TlCdSb(010) surface (Pnma, No. 62), t_film = 7.4 Å
functional: rMS-RPBEl
calculated bandgap: 0.20 eV

RbKLiAs (P21/m, No. 11)
functional: HSE
calculated bandgap: 1.39 eV

Ge3Si2C(11-20) surface (P3m1, No. 156), t_film = 3.7 Å
functional: HSE
calculated bandgap: 1.09 eV

ScCu2Si (Cmcm, No. 63)
functional: BEEF-vdW
calculated bandgap: 0.00 eV